Computed values

1. baddeleyite-type hafnia, complex formed by a vacancy on the oxygen sublattice and a substitutional barium impurity at the hafnium site, S = 1/2 center of charge +1 and roughly C1 symmetry, on the O site coordinated by 3 Hf at 2.08 Å on average: HSE06 hybrid DFT (remark: this charge is never the stable one) combined contribution of all barium atoms to the net spin magnetisation 0.03 electrons, combined contribution of all hafnium atoms to the net spin magnetisation -0.03 electrons, combined contribution of all oxygen atoms to the net spin magnetisation 1.00 electrons